formula; space group; system; method; remark; result
InGaZnO₄ (amorphous, quench rate = 270 K/ps); -; "O atom (of a hydroxyl; neighbours In at 2.12 Å (which has 5 O), Zn at 2.17 Å (5 O), In at 2.37 Å (6 O); H at 0.973 Å; 0.97 Å from the defect) at interstitial H (charge +1; as a hydroxyl; nearest metals Ga at 2.6 Å, Zn at 2.7 Å, In at 2.7 Å, In at 3.0 Å and In at 3.0 Å)"; HSE06 ΔSCF on r2SCAN geometries; "a learned potential made the glass; includes a lasting rearrangement of the glass; without the cell's charged background, about 0.2 eV higher per unit of positive charge"; O 1s chemical shift in binding energy, referenced to the average of all O sites in the defect-free film 1.67 eV
α-quartz SiO₂; P3₂21, #154; Cuᵢ-Sn_Si pair, charge +1, atom: O with 1 Si at 1.65 Å, 1 Cu at 1.89 Å and 1 Sn at 1.99 Å, 1.9 Å from the defect; r2SCAN ΔSCF; such values missed their lab check; "O 1s core-level binding energy shift from the defect-free crystal 1.13 eV; initial-state term of ΔE_B(O 1s) (defective minus perfect crystal) 1.89 eV; ΔE_B(O 1s) due to final-state effects (vs. the pristine host) -0.76 eV"